Computed values

1. ordered Hg0.25Mg0.75S0.5Te0.5 in P3m1: DFT (r2SCAN) (remark: without LO-TO splitting) highest zone-center phonon frequency 363 cm⁻¹
2. SrScAg2 in P4/mmm: DFT (PBEsol) (remark: without LO-TO splitting) highest zone-center phonon frequency 176 cm⁻¹
3. Pt5Au in Cmmm: MACE-MPA-0 (machine-learned potential) (remark: without LO-TO splitting) highest zone-center phonon frequency 167 cm⁻¹
4. ZrAgAl in P-6m2, +1.5% uniaxial strain along [0001]: SOGGA (remark: without LO-TO splitting) highest zone-center phonon frequency 322 cm⁻¹
5. ordered Ga0.2In0.8N in I-4m2: PET-MAD-S 1.6 (machine-learned potential) (remark: without LO-TO splitting) highest zone-center phonon frequency 622 cm⁻¹
6. L12 Pt3Al, -0.8% biaxial strain in the (110) plane: DFT (r2SCAN) (remark: without LO-TO splitting) highest zone-center phonon frequency 222 cm⁻¹
7. Ta4Nb4MnFe in Cmmm, +0.8% uniaxial strain along [010]: DFT (PBEsol) (remark: without LO-TO splitting) highest zone-center phonon frequency 252 cm⁻¹
8. BaSrHf3Se8 in Cm: DFT (PBEsol) (remark: without LO-TO splitting) highest zone-center phonon frequency 212 cm⁻¹
9. ordered InP0.8Sb0.2 in Cm: DFT (PBEsol) (remark: without LO-TO splitting) highest zone-center phonon frequency 325 cm⁻¹
10. Cd2MgSTe2 in P3m1: DFT (r2SCAN) (remark: without LO-TO splitting) highest zone-center phonon frequency 286 cm⁻¹
11. CrB-type YSi in Cmcm: DFT (PBEsol) (remark: without LO-TO splitting) highest zone-center phonon frequency 350 cm⁻¹
12. Cs2AsCl5 in I4mm, on the lattice of Fr2AsCl5: DFT (r2SCAN) (remark: without LO-TO splitting) highest zone-center phonon frequency 366 cm⁻¹
13. double perovskite MgLa2GeO6, +1% uniaxial strain along [11-20]: DFT (PBEsol) (remark: without LO-TO splitting) highest zone-center phonon frequency 699 cm⁻¹
14. TiV2Cu in F-43m: SevenNet-0 (machine-learned potential) (remark: without LO-TO splitting) highest zone-center phonon frequency 224 cm⁻¹
15. KCoO2 in P4/nmm, -1% biaxial strain in the (001) plane: B3LYP (remark: not the ground state; without LO-TO splitting) highest zone-center phonon frequency 782 cm⁻¹
16. BaMgCu in P4/nmm: hybrid DFT (HSE06) (remark: without LO-TO splitting) highest zone-center phonon frequency 231 cm⁻¹
17. KLiTe in P-6m2: optPBE-vdW (remark: without LO-TO splitting) highest zone-center phonon frequency 343 cm⁻¹
18. Ba2MgIn3 in Cm, at 1.5 GPa: DFT (PBEsol) (remark: without LO-TO splitting) highest zone-center phonon frequency 228 cm⁻¹
19. Sr2PbO4 in P21/m: DFT (PBEsol) (remark: without LO-TO splitting) highest zone-center phonon frequency 631 cm⁻¹
20. MgMoNi2C in P4/mmm: DFT (r2SCAN) (remark: without LO-TO splitting) highest zone-center phonon frequency 554 cm⁻¹
21. HfTaPd10 in C2/m: PET-OMat-S (machine-learned potential) (remark: without LO-TO splitting) highest zone-center phonon frequency 211 cm⁻¹
22. PbCdSn2Te4 in P2/m, -0.8% uniaxial strain along [001]: DFT (r2SCAN) (remark: without LO-TO splitting) highest zone-center phonon frequency 116 cm⁻¹
23. SrCu2Sn2 in C2/m: PET-MAD-S 1.6 (machine-learned potential) (remark: without LO-TO splitting) highest zone-center phonon frequency 205 cm⁻¹
24. CdZn2SeTe2 in I-4m2: PET-OMAD-S (machine-learned potential) (remark: without LO-TO splitting) highest zone-center phonon frequency 194 cm⁻¹
25. ordered Rb0.5K0.5SbS2 in C2: SG4 (remark: without LO-TO splitting) highest zone-center phonon frequency 338 cm⁻¹
26. ordered NbTiGe0.5Si0.5 in P4mm: DFT (PBEsol) (remark: without LO-TO splitting) highest zone-center phonon frequency 403 cm⁻¹
27. GaAlNSb in Cc: DFT (PBEsol) (remark: without LO-TO splitting) highest zone-center phonon frequency 641 cm⁻¹
28. ordered W0.75Mo0.25Se2 in P-6m2, +1.2% biaxial strain in the (0001) plane: rVV10 (remark: without LO-TO splitting) highest zone-center phonon frequency 327 cm⁻¹
29. MoSi2-type Zr2Pd: DFT (r2SCAN) (remark: without LO-TO splitting) highest zone-center phonon frequency 231 cm⁻¹
30. LuHBrI in P63mc: HSE06+D3 (remark: without LO-TO splitting) highest zone-center phonon frequency 1050 cm⁻¹
31. AgCu2I4 in P-42m, +1.2% biaxial strain in the (001) plane: DFT (PBEsol) (remark: without LO-TO splitting) highest zone-center phonon frequency 165 cm⁻¹
32. GeGa4STe6 in P-3m1: r²SCAN+rVV10 (remark: without LO-TO splitting) highest zone-center phonon frequency 201 cm⁻¹